First-principles data

We ran PBEsol on r2SCAN geometries on V migration by the vacancy mechanism in Ti5Si3 in P63/mcm (on Ti's site, paired with a vacancy of Ti) (remark: not checked against measurements; activation energies built on it missed their lab check) and found that its migration barrier (along [001]) is 3.08 eV, its upper bound on the migration barrier (in all three dimensions) is 3.69 eV and its top of the highest hop in which the guest moves (above the lowest guest-vacancy pair) is 2.31 eV.
We ran HSE06 on O vacancy with 2 added H atoms near the amorphous SiO2/amorphous InGaZnO4 interface (in the amorphous InGaZnO4, 3.1 Å away from interface 2) (remark: one site in one model; the glass itself may hold the carrier; the passivant doesn't stay bonded at the defect; an unsure charge correction; this method missed its lab check) and found that its transition level above valence band of amorphous InGaZnO4 (+4/+2) is 2.31 eV.